First-principles data

wurtzite-stannite copper zinc germanium sulfide in Pmn2₁, #31, W on the Zn site (WZn), 1 of 4 replaced by r²SCAN+D3(BJ)-ATM → substitution energy 3.66 eV
In3Ga2AlN6 in P2, P substituting for N (next to 2 Ga and 2 In), 1 in 12 by GGA-PBEsol (remark: doubtful: it relaxed to a cell whose proportions differ from the given one's by over 8%) → substitution energy 1.50 eV
CaLaPd₄Ge₂ in P6̄m2, #187, Al on the Ge site (AlGe), 1 of 8 replaced by SG4 (remark: doubtful: it includes the strain energy of another functional's geometry) → substitution energy -0.12 eV
Ta₂WSnS₈ in P1, #1, P on the S site (PS) (site 4 of 8), 1 of 16 replaced by HSE (remark: doubtful: it includes the strain energy of another functional's geometry) → substitution energy 0.93 eV
Cu3AsS4 in I-42m, Si substituting for As, 1 in 4 by HSE (remark: doubtful: it includes the strain energy of another functional's geometry) → substitution energy -1.64 eV
TaMoC₂ in P3, #143, Nb on the Ta site (NbTa) (site 1 of 3), 1 of 9 replaced by GGA-PBEsol → substitution energy 0.09 eV
AgVO3 in P1, Hg substituting for Ag (site 2 of 4), 1 in 8 by GGA-PBEsol (remark: doubtful: it relaxed to a cell whose proportions differ from the given one's by over 8%) → substitution energy 0.53 eV
Cd₂ZnSSe₂ in P3m1, #156, Al on the Zn site (AlZn), 1 of 4 replaced by r²SCAN → substitution energy 0.70 eV
ZnIn₂ in Fm3̄m, #225, Hg on the In site (HgIn), 1 of 16 replaced by PET-MAD-S 1.6 (machine-learned potential) → substitution energy 0.00 eV
enargite-type copper selenophosphate, Te on the Cu site (TeCu) (site 2 of 2), 1 of 12 replaced by r²SCAN+rVV10 (remark: doubtful: it includes the strain energy of another functional's geometry) → substitution energy 2.31 eV
Ta₄V₃Rh in P4/mmm, #123, Ti on the vanadium site (Ti_V) (site 3 of 3), 1 of 12 replaced by HSE → substitution energy 0.51 eV
NiAs-type AlP in P63/mmc, O substituting for P, 1 in 24 by MACE-MPA-0 (machine-learned potential) → substitution energy -3.53 eV
Y5Si3 in P63/mcm, Li substituting for Si, 1 in 12 by r²SCAN → substitution energy 3.04 eV
hcp aluminum, substitutional Pb (PbAl), 1 of 48 replaced by GGA-PBEsol (remark: doubtful) → substitution energy 1.37 eV
Y₄PSe₂S in P2/m, #10, As on the P site (AsP), 1 of 4 replaced by GGA-PBEsol → substitution energy 0.43 eV
magnesium orthosilicate in Cmc2₁, #36, Ta on the Mg site (TaMg) (4-fold site), 1 of 12 replaced by HSE → substitution energy 4.93 eV
In2BP3 in I-4m2, Zn substituting for In, 1 in 10 by SevenNet-0 (machine-learned potential) → substitution energy -0.72 eV
Ti₅MnIr₆ in P2/m, #10, Hf on the Ti site (HfTi) (next to 8 Ir and 4 Ti), 1 of 10 replaced by GGA-PBEsol (remark: not the ground state) → substitution energy 0.20 eV
CuIn₅ in I4/mcm, #140, Pt on the Cu site (PtCu), 1 of 4 replaced by HSE (remark: doubtful: it includes the strain energy of another functional's geometry) → substitution energy -1.80 eV
Hf₂Nb₂In in I4/mmm, #139, Sn on the In site (SnIn), 1 of 5 replaced by r²SCAN+SOC (remark: doubtful: it includes the strain energy of another functional's geometry) → substitution energy -0.23 eV
Ga4SnSb2Se in I-42m, Bi substituting for Sb, 1 in 10 by PET-OMat-S+D3(BJ) (machine-learned potential) → substitution energy 0.42 eV
MgCuInTe3 in Cm, Cd substituting for In, 1 in 6 by r²SCAN → substitution energy 0.29 eV
tantalum diboride in P3̄m1, #164, Rh on the Ta site (RhTa), 1 of 18 replaced by HSE (remark: doubtful: it includes the strain energy of another functional's geometry) → substitution energy 1.30 eV
In₂SnO₅ in Cmcm, #63, Pb on the In site (PbIn), 1 of 8 replaced by HSE → substitution energy 2.84 eV